crystal	system	functional	remark	core-level Ru 3d5/2 binding-energy shift (relative to the substrate's own line) [eV]
bare RuAl(110) surface	surface Ru atom (bonded to 6 Al and 4 Ru, and to C and O of the adsorbate; level with the adsorbate-free surface's top heavy atom) beside intact adsorbed hexafluoroacetylacetone (enol), 1.00 nm⁻² coverage	RPBE ΔSCF on r²SCAN+rVV10 geometries	its lab check passed, but had no case like this	0.36